DFT results

We ran HSE06 on a neutral Pd vacancy in CaPd2In7 (I4/mmm) (30-atom cell, from the pure elements) (remark: doubtful: it includes the strain energy of another functional's geometry) and found that its defect formation enthalpy ΔHf is 2.1 eV. We ran mBEEF on a neutral Cu interstitial in In6ReO12 (R-3) (38-atom cell, from the pure elements) (remark: doubtful: it includes the strain energy of another functional's geometry) and found that its defect formation enthalpy ΔHf is 2.8 eV. We ran LAK on a neutral Si self-interstitial in LaBSiO5 (P31, no. 144) (vs. pure elements, 24 atoms/cell) (remark: doubtful: it includes the strain energy of another functional's geometry) and found that its defect formation enthalpy ΔHf is 6.3 eV. When a neutral interstitial H atom in Sr14CaMg (P4/mmm, no. 123) (vs. pure elements, 32 atoms/cell) is calculated with OFR2 (remark: doubtful: it includes the strain energy of another functional's geometry), the defect formation enthalpy ΔHf is -0.8 eV.